First-principles data

Ag6CdHg2Sn3S6Se6 (P1)
functional: WC
remark: doubtful: it includes the strain energy of another functional's geometry
ΔH_mix relative to Ag2HgSnS2Se2 (P1) and Ag2CdSnS2Se2 (P1): -0.420 meV atom⁻¹